DFT results

* bare GaAs(110), Pt atom (bonded to 4 C, and to As of the surface) of intact adsorbed Pt(MeCp)Me3, coverage 0.74 per nm²: PBEsol ΔSCF on r²SCAN+rVV10 geometries (remark: not checked against measurements; partly dissociated, with a bond stretched by over 18%; less sure for a transition metal in a compound) core-level Pt 4f7/2 binding-energy shift (relative to Pt bonded to 8 C in gaseous Pt(MeCp)Me3) -0.76 eV
* bare GaN(10-10), Pt atom (in C8H13Pt; bonded to 4 C, and to N and Ga of the surface) of reacted Pt(MeCp)Me3 (split into C8H13Pt (on Ga and N) and CH3 (on Ga)), coverage 1.01 per nm²: PBEsol ΔSCF on r²SCAN+rVV10 geometries (remark: not checked against measurements; other products may be lower; less sure for a transition metal in a compound) core-level Pt 4f7/2 binding-energy shift (relative to Pt bonded to 8 C in gaseous Pt(MeCp)Me3) -0.99 eV